First-principles data

Within r2SCAN, In3CuZr5 (#189) is found to have a net magnetization of 0.0 μB per atom.
Cd4KAs3 (#166) was studied in r2SCAN, where its net magnetization equals 0.0 μB per atom.
BaCu3Si2 (C2/m) was studied in revTPSS, where its net magnetization equals 0.0 μB per atom.
ScCuGe (P63mc) was studied in r2SCAN, where its net magnetization equals 0.0 μB per atom.
Within r2SCAN, Fe3Si2 (#166) is found to have a net magnetization of 0.0 μB per atom.
AlNi2O4 (#227) was studied in r2SCAN (remark: the magnetic order is undecided), where its net magnetization equals 0.4 μB per atom.
Within r2SCAN, Be35WSe36 (P3m1) is found to have a net magnetization of 0.0 μB per atom.
Within r2SCAN, TaCuNa2Se4 (#111) is found to have a net magnetization of 0.0 μB per atom.
Within r2SCAN, Ta3HfC4 (#13) is found to have a net magnetization of 0.0 μB per atom.
Y5Sb4Te (#71) was studied in r2SCAN, where its net magnetization equals 0.0 μB per atom.
Within r2SCAN+rVV10, HoLiSe2 (#166) (remark: 4f moments left out) is found to have a net magnetization of 0.0 μB per atom.
Within r2SCAN+rVV10, WPd7Se16 (#148) is found to have a net magnetization of 0.0 μB per atom.